First-principles data

[HSE] Na2Sb2SeS3 (C2/m): energy relative to the Pm order = -0.394 meV/atom
[GGA-PBEsol] AcLaTl2Te3Se (C2/m), Cm chemical order, 42% hetero-pairs: energy relative to the Pm order = -0.678 meV/atom